Calculated properties

Q: What does DFT (r2SCAN) give for θ-CuAl$_2$ (I4/mcm, no. 140) (biaxially strained by -2.4% in the (100) plane)?
A: The c-axis length is 4.697 Å, the mass per unit volume is 4.654 g/cm³, the average nearest-neighbour interatomic distance is 2.471 Å, the shortest bond length from Cu to its first coordination sphere is 2.349 Å, the longest Cu–neighbour distance in the first coordination sphere is 2.545 Å and the lattice strain perpendicular to the (100) planes is 1.884 %.
Experiment gives unstrained CuAl2 (I4/mcm) a density of 4.35 g/cm³. Experiment gives unstrained CuAl2 (θ (tetragonal), I4/mcm) a = 6.066, c = 4.874 Å.

Q: What does DFT (r2SCAN) give for tetragonal SnPb$_4$S$_4$Te (I4mm, no. 107) ([100] axis strained uniaxially by +1%)?
A: The c-axis length is 31.86 Å, the mass per unit volume is 6.903 g/cm³, the average nearest-neighbour interatomic distance is 2.829 Å, the shortest bond length from Te to its first coordination sphere is 3.147 Å, the longest Te–neighbour distance in the first coordination sphere is 3.202 Å and the average lateral strain is -0.350 %.

Q: What does DFT (r2SCAN) give for tetragonal Co-Pt-Ni compound CoPt$_2$Ni$_9$ (P4/mmm, no. 123) ([100] axis strained uniaxially by +1.6%)?
A: The c-axis length is 10.56 Å, the mass per unit volume is 11.73 g/cm³, the average nearest-neighbour interatomic distance is 2.489 Å, the shortest bond length from Pt to its first coordination sphere is 2.546 Å, the longest Pt–neighbour distance in the first coordination sphere is 2.583 Å and the average lateral strain is -0.569 %.

Task: estimate the DFT (r2SCAN) result for rhombohedral Pt-Cu compound Pt$_4$Cu$_3$ (R3, no. 146) ([1$\bar{1}$00] axis strained uniaxially by -0.5%).
Answer: c-axis length 6.613 Å, mass per unit volume 16.62 g/cm³, average nearest-neighbour interatomic distance 2.663 Å, shortest bond length from Cu to its first coordination sphere 2.646 Å, longest Cu–neighbour distance in the first coordination sphere 2.725 Å and average lateral strain 0.185 %